When a regular As-As bond near the Al2O3/As-terminated In0.5Ga0.5As(001) interface (1.2 Å into the In0.5Ga0.5As from interface 2, the lower As-terminated (001) face of In0.5Ga0.5As against Al2O3, at a site bonded to 1 Al + 1 As + 1 Ga + 1 In) is calculated with TASK (remark: one site in one model; one charge is only metastable; a lower state of another sort isn't counted; includes a wider rearrangement of the stack; the same calculation in HSE06 missed its lab check), the ε(+1/0) − E_VBM, In0.5Ga0.5As is -0.44 eV.